We ran r2SCAN+rVV10 on cobalt monosilicide (111) [P2_13] on a zinc oxide (10-10) [P6_3mc] substrate (remark: this method failed a lab check: work of separation) and found that its ideal work of separation (W_sep) is 2.34 J/m^2.
When lanthanum oxyselenide (01-11) [P-3m1] on a copper cadmium germanium sulfide (010) [Pmn2_1] substrate is calculated with r2SCAN+rVV10, the ideal work of separation (W_sep) is 0.48 J/m^2, the shortest nearest-neighbour distance across the interface is 2.43 Å and the interfacial dipole is -0.60 eV.